Simulation summary

We ran r2SCAN with spin–orbit coupling on holes in Ca2PN3 (Cmce, No. 64) and found that its Seebeck coefficient at 900 K (doping 1e+18 per cm³) is 708 μV/K, its Seebeck coefficient at 900 K (doping 1e+19 per cm³) is 509 μV/K, its Seebeck coefficient at 900 K (doping 1e+20 per cm³) is 312 μV/K and its Seebeck coefficient at 900 K (doping 1e+21 per cm³) is 126 μV/K.

We ran HSE06 with spin–orbit coupling on electrons in Sr2ZnMoO6 (I4/m) and found that its Seebeck coefficient at 900 K (doping 1e+18 per cm³) is -808 μV/K, its Seebeck coefficient at 900 K (doping 1e+19 per cm³) is -610 μV/K, its Seebeck coefficient at 900 K (doping 1e+20 per cm³) is -412 μV/K and its Seebeck coefficient at 900 K (doping 1e+21 per cm³) is -220 μV/K.

When electrons in K2Pt(IO3)6 (R-3, No. 148) is calculated with HSE06 with spin–orbit coupling (remark: The electrons are so heavy that they may hop rather than move in bands, which the calculation assumes), the Seebeck coefficient at 900 K (doping 1e+18 per cm³) is -841 μV/K, the Seebeck coefficient at 900 K (doping 1e+19 per cm³) is -642 μV/K, the Seebeck coefficient at 900 K (doping 1e+20 per cm³) is -444 μV/K and the Seebeck coefficient at 900 K (doping 1e+21 per cm³) is -247 μV/K.

When holes in TeOF2 (P21, No. 4) is calculated with HSE06 with spin–orbit coupling, the Seebeck coefficient at 900 K (doping 1e+18 per cm³) is 755 μV/K, the Seebeck coefficient at 900 K (doping 1e+19 per cm³) is 557 μV/K, the Seebeck coefficient at 900 K (doping 1e+20 per cm³) is 359 μV/K and the Seebeck coefficient at 900 K (doping 1e+21 per cm³) is 170 μV/K.

When electrons in PdP2 (C2/c) is calculated with r2SCAN with spin–orbit coupling (remark: The undoped crystal's own electrons and holes change the coefficient by 10 μV/K or more up to 10¹⁸ per cm³ at 600 K and up to 10¹⁹ at 900 K, and the second set's often at heavier doping and lower temperature too. Those values hang on the gap, and on giving electrons and holes the same relaxation time. r2SCAN usually makes a gap too narrow. HSE06 gives these bands a gap of 0.99 eV), the Seebeck coefficient at 900 K (doping 1e+18 per cm³) is -164 μV/K, the Seebeck coefficient at 900 K (doping 1e+19 per cm³) is -313 μV/K, the Seebeck coefficient at 900 K (doping 1e+20 per cm³) is -267 μV/K and the Seebeck coefficient at 900 K (doping 1e+21 per cm³) is -117 μV/K.

We ran HSE06 with spin–orbit coupling on holes in Ta2Ru3Sn2 (R3m, No. 160) and found that its Seebeck coefficient at 900 K (doping 1e+18 per cm³) is 344 μV/K, its Seebeck coefficient at 900 K (doping 1e+19 per cm³) is 487 μV/K, its Seebeck coefficient at 900 K (doping 1e+20 per cm³) is 301 μV/K and its Seebeck coefficient at 900 K (doping 1e+21 per cm³) is 122 μV/K.

We ran HSE06 with spin–orbit coupling on holes in Ga8As7P (F-43m, No. 216) and found that its Seebeck coefficient at 900 K (doping 1e+18 per cm³) is 619 μV/K, its Seebeck coefficient at 900 K (doping 1e+19 per cm³) is 422 μV/K, its Seebeck coefficient at 900 K (doping 1e+20 per cm³) is 238 μV/K and its Seebeck coefficient at 900 K (doping 1e+21 per cm³) is 101 μV/K.

We ran HSE06 with spin–orbit coupling on holes in Zr3Pd4Bi2Sb2 (I-42m, No. 121) and found that its Seebeck coefficient at 900 K (doping 1e+18 per cm³) is 114 μV/K, its Seebeck coefficient at 900 K (doping 1e+19 per cm³) is 490 μV/K, its Seebeck coefficient at 900 K (doping 1e+20 per cm³) is 327 μV/K and its Seebeck coefficient at 900 K (doping 1e+21 per cm³) is 145 μV/K.

We ran r2SCAN with spin–orbit coupling on electrons in Ca(OH)2 (P21/c, No. 14) and found that its Seebeck coefficient at 900 K (doping 1e+18 per cm³) is -546 μV/K, its Seebeck coefficient at 900 K (doping 1e+19 per cm³) is -349 μV/K and its Seebeck coefficient at 900 K (doping 1e+20 per cm³) is -166 μV/K.

We ran r2SCAN with spin–orbit coupling on holes in Na3InCl6 (P-31c, No. 163) (remark: The holes are so heavy that they may hop rather than move in bands, which the calculation assumes) and found that its Seebeck coefficient at 900 K (doping 1e+18 per cm³) is 900 μV/K, its Seebeck coefficient at 900 K (doping 1e+19 per cm³) is 702 μV/K, its Seebeck coefficient at 900 K (doping 1e+20 per cm³) is 504 μV/K and its Seebeck coefficient at 900 K (doping 1e+21 per cm³) is 306 μV/K.

We ran r2SCAN with spin–orbit coupling on holes in ErAgSn (P63mc) (remark: The undoped crystal's own electrons and holes change the coefficient by 10 μV/K or more up to 10²⁰ per cm³ at 300 K, up to 10²⁰ at 600 K and up to 10²¹ at 900 K, and the second set's often at heavier doping and lower temperature too. Those values, of which some even have their sign reversed, hang on the overlap, and on giving electrons and holes the same relaxation time. r2SCAN can close a real gap. In the DFT code and without spin-orbit coupling, HSE06 gives these bands no gap) and found that its Seebeck coefficient at 900 K (doping 1e+18 per cm³) is -31 μV/K, its Seebeck coefficient at 900 K (doping 1e+19 per cm³) is -31 μV/K, its Seebeck coefficient at 900 K (doping 1e+20 per cm³) is -29 μV/K and its Seebeck coefficient at 900 K (doping 1e+21 per cm³) is 14 μV/K.

We ran r2SCAN with spin–orbit coupling on holes in BN (P63/mmc, No. 194) and found that its Seebeck coefficient at 900 K (doping 1e+18 per cm³) is 692 μV/K, its Seebeck coefficient at 900 K (doping 1e+19 per cm³) is 494 μV/K, its Seebeck coefficient at 900 K (doping 1e+20 per cm³) is 299 μV/K and its Seebeck coefficient at 900 K (doping 1e+21 per cm³) is 128 μV/K.

When electrons in Ga2GeS (I-42d, No. 122) is calculated with r2SCAN with spin–orbit coupling, the Seebeck coefficient at 900 K (doping 1e+18 per cm³) is -409 μV/K, the Seebeck coefficient at 900 K (doping 1e+19 per cm³) is -249 μV/K and the Seebeck coefficient at 900 K (doping 1e+20 per cm³) is -183 μV/K.

We ran r2SCAN with spin–orbit coupling on holes in Ga8SbAs7 (F-43m, No. 216) (remark: The undoped crystal's own electrons and holes change the coefficient by 10 μV/K or more up to 10¹⁸ per cm³ at 600 K and up to 10¹⁹ at 900 K, and the second set's often at heavier doping and lower temperature too. Those values, of which some even have their sign reversed, hang on the gap, and on giving electrons and holes the same relaxation time. r2SCAN usually makes a gap too narrow. HSE06 gives these bands a gap of 0.83 eV) and found that its Seebeck coefficient at 900 K (doping 1e+18 per cm³) is -10 μV/K, its Seebeck coefficient at 900 K (doping 1e+19 per cm³) is 372 μV/K, its Seebeck coefficient at 900 K (doping 1e+20 per cm³) is 221 μV/K and its Seebeck coefficient at 900 K (doping 1e+21 per cm³) is 92 μV/K.

When electrons in BiPtSbO6 (P-31c) is calculated with r2SCAN with spin–orbit coupling, the Seebeck coefficient at 900 K (doping 1e+18 per cm³) is -744 μV/K, the Seebeck coefficient at 900 K (doping 1e+19 per cm³) is -546 μV/K, the Seebeck coefficient at 900 K (doping 1e+20 per cm³) is -348 μV/K and the Seebeck coefficient at 900 K (doping 1e+21 per cm³) is -151 μV/K.

We ran r2SCAN with spin–orbit coupling on holes in BiSbTe (Pnma, No. 62) (remark: The undoped crystal's own electrons and holes change the coefficient by 10 μV/K or more up to 10²⁰ per cm³ at 300 K, up to 10²⁰ at 600 K and up to 10²¹ at 900 K, and the second set's often at heavier doping and lower temperature too. Those values, of which some even have their sign reversed, hang on the overlap, and on giving electrons and holes the same relaxation time. r2SCAN can close a real gap. HSE06 gives these bands no gap) and found that its Seebeck coefficient at 900 K (doping 1e+18 per cm³) is -40 μV/K, its Seebeck coefficient at 900 K (doping 1e+19 per cm³) is -38 μV/K, its Seebeck coefficient at 900 K (doping 1e+20 per cm³) is -14 μV/K and its Seebeck coefficient at 900 K (doping 1e+21 per cm³) is 57 μV/K.

We ran r2SCAN with spin–orbit coupling on holes in K-dawsonite (KAl(CO3)(OH)2) and found that its Seebeck coefficient at 900 K (doping 1e+18 per cm³) is 806 μV/K, its Seebeck coefficient at 900 K (doping 1e+19 per cm³) is 607 μV/K, its Seebeck coefficient at 900 K (doping 1e+20 per cm³) is 409 μV/K and its Seebeck coefficient at 900 K (doping 1e+21 per cm³) is 211 μV/K.

We ran r2SCAN with spin–orbit coupling on electrons in Pd3Bi2S2 (C2/m) (remark: The undoped crystal's own electrons and holes change the coefficient by 10 μV/K or more up to 10²¹ per cm³ at 300 K, up to 10²¹ at 600 K and up to 10²¹ at 900 K, and the second set's often at heavier doping and lower temperature too. Those values hang on the overlap, and on giving electrons and holes the same relaxation time. r2SCAN can close a real gap. HSE06 gives these bands no gap) and found that its Seebeck coefficient at 900 K (doping 1e+18 per cm³) is -15 μV/K, its Seebeck coefficient at 900 K (doping 1e+19 per cm³) is -15 μV/K, its Seebeck coefficient at 900 K (doping 1e+20 per cm³) is -15 μV/K and its Seebeck coefficient at 900 K (doping 1e+21 per cm³) is -9 μV/K.

When holes in Ba3Sc2O5S (P4/mmm, No. 123) is calculated with HSE06 with spin–orbit coupling, the Seebeck coefficient at 900 K (doping 1e+18 per cm³) is 737 μV/K, the Seebeck coefficient at 900 K (doping 1e+19 per cm³) is 539 μV/K, the Seebeck coefficient at 900 K (doping 1e+20 per cm³) is 343 μV/K and the Seebeck coefficient at 900 K (doping 1e+21 per cm³) is 160 μV/K.

We ran r2SCAN with spin–orbit coupling on electrons in MgZnS2 (Pmn21, No. 31) and found that its Seebeck coefficient at 900 K (doping 1e+18 per cm³) is -461 μV/K, its Seebeck coefficient at 900 K (doping 1e+19 per cm³) is -268 μV/K and its Seebeck coefficient at 900 K (doping 1e+20 per cm³) is -108 μV/K.

We ran r2SCAN with spin–orbit coupling on holes in BaTaVO6 (P3, No. 143) and found that its Seebeck coefficient at 900 K (doping 1e+18 per cm³) is 838 μV/K, its Seebeck coefficient at 900 K (doping 1e+19 per cm³) is 640 μV/K, its Seebeck coefficient at 900 K (doping 1e+20 per cm³) is 443 μV/K and its Seebeck coefficient at 900 K (doping 1e+21 per cm³) is 251 μV/K.

We ran r2SCAN with spin–orbit coupling on electrons in Ge7Si9 (Pm, No. 6) (remark: The undoped crystal's own electrons and holes change the coefficient by 10 μV/K or more up to 10¹⁸ per cm³ at 600 K and up to 10¹⁹ at 900 K, and the second set's often at heavier doping and lower temperature too. Those values hang on the gap, and on giving electrons and holes the same relaxation time. r2SCAN usually makes a gap too narrow. HSE06 gives these bands a gap of 0.95 eV) and found that its Seebeck coefficient at 900 K (doping 1e+18 per cm³) is -140 μV/K, its Seebeck coefficient at 900 K (doping 1e+19 per cm³) is -412 μV/K, its Seebeck coefficient at 900 K (doping 1e+20 per cm³) is -255 μV/K and its Seebeck coefficient at 900 K (doping 1e+21 per cm³) is -106 μV/K.

We ran HSE06 with spin–orbit coupling on holes in CdC5ONH5Cl2 (C2/c, No. 15) and found that its Seebeck coefficient at 900 K (doping 1e+18 per cm³) is 756 μV/K, its Seebeck coefficient at 900 K (doping 1e+19 per cm³) is 558 μV/K, its Seebeck coefficient at 900 K (doping 1e+20 per cm³) is 359 μV/K and its Seebeck coefficient at 900 K (doping 1e+21 per cm³) is 150 μV/K.

We ran r2SCAN with spin–orbit coupling on holes in BaLaCuSe3 (Cmcm) and found that its Seebeck coefficient at 900 K (doping 1e+18 per cm³) is 723 μV/K, its Seebeck coefficient at 900 K (doping 1e+19 per cm³) is 528 μV/K, its Seebeck coefficient at 900 K (doping 1e+20 per cm³) is 333 μV/K and its Seebeck coefficient at 900 K (doping 1e+21 per cm³) is 163 μV/K.

When holes in Zr3Al4C6 (R-3m, No. 166) is calculated with HSE06 with spin–orbit coupling, the Seebeck coefficient at 900 K (doping 1e+18 per cm³) is -1 μV/K, the Seebeck coefficient at 900 K (doping 1e+19 per cm³) is -1 μV/K, the Seebeck coefficient at 900 K (doping 1e+20 per cm³) is -1 μV/K and the Seebeck coefficient at 900 K (doping 1e+21 per cm³) is 2 μV/K.

When holes in BaNb2O4 (Pbcm, No. 57) is calculated with HSE06 with spin–orbit coupling, the Seebeck coefficient at 900 K (doping 1e+18 per cm³) is 576 μV/K, the Seebeck coefficient at 900 K (doping 1e+19 per cm³) is 379 μV/K, the Seebeck coefficient at 900 K (doping 1e+20 per cm³) is 194 μV/K and the Seebeck coefficient at 900 K (doping 1e+21 per cm³) is 76 μV/K.

When electrons in orthorhombic-I HfO2 is calculated with r2SCAN with spin–orbit coupling, the Seebeck coefficient at 900 K (doping 1e+18 per cm³) is -762 μV/K, the Seebeck coefficient at 900 K (doping 1e+19 per cm³) is -564 μV/K, the Seebeck coefficient at 900 K (doping 1e+20 per cm³) is -366 μV/K and the Seebeck coefficient at 900 K (doping 1e+21 per cm³) is -172 μV/K.

We ran HSE06 with spin–orbit coupling on electrons in InGa3N4 (P-43m, No. 215) and found that its Seebeck coefficient at 900 K (doping 1e+18 per cm³) is -408 μV/K, its Seebeck coefficient at 900 K (doping 1e+19 per cm³) is -218 μV/K and its Seebeck coefficient at 900 K (doping 1e+20 per cm³) is -76 μV/K.

When holes in CdZnO2 (Pna21, No. 33) is calculated with HSE06 with spin–orbit coupling, the Seebeck coefficient at 900 K (doping 1e+18 per cm³) is 787 μV/K, the Seebeck coefficient at 900 K (doping 1e+19 per cm³) is 589 μV/K, the Seebeck coefficient at 900 K (doping 1e+20 per cm³) is 392 μV/K and the Seebeck coefficient at 900 K (doping 1e+21 per cm³) is 204 μV/K.

When electrons in BaYAuTe2Se (Cmcm, No. 63) is calculated with r2SCAN with spin–orbit coupling (remark: The undoped crystal's own electrons and holes change the coefficient by 10 μV/K or more up to 10¹⁸ per cm³ at 900 K, and the second set's often at heavier doping and lower temperature too. Those values hang on the gap, and on giving electrons and holes the same relaxation time. r2SCAN usually makes a gap too narrow. HSE06 gives these bands a gap of 1.18 eV), the Seebeck coefficient at 900 K (doping 1e+18 per cm³) is -529 μV/K, the Seebeck coefficient at 900 K (doping 1e+19 per cm³) is -416 μV/K, the Seebeck coefficient at 900 K (doping 1e+20 per cm³) is -229 μV/K and the Seebeck coefficient at 900 K (doping 1e+21 per cm³) is -84 μV/K.

When electrons in Al4(P2S6)3 (C2) is calculated with HSE06 with spin–orbit coupling, the Seebeck coefficient at 900 K (doping 1e+18 per cm³) is -698 μV/K, the Seebeck coefficient at 900 K (doping 1e+19 per cm³) is -500 μV/K, the Seebeck coefficient at 900 K (doping 1e+20 per cm³) is -304 μV/K and the Seebeck coefficient at 900 K (doping 1e+21 per cm³) is -123 μV/K.

We ran r2SCAN with spin–orbit coupling on electrons in MgZn2BeO4 (I-42m) and found that its Seebeck coefficient at 900 K (doping 1e+18 per cm³) is -494 μV/K, its Seebeck coefficient at 900 K (doping 1e+19 per cm³) is -298 μV/K and its Seebeck coefficient at 900 K (doping 1e+20 per cm³) is -126 μV/K.